First-principles data

ordered Hf0.5Zr0.5O2 (I41md, No. 109), Ta_{Hf} center, 1 out of 4 by r²SCAN+D3(BJ)-ATM => substitution energy 3.55 eV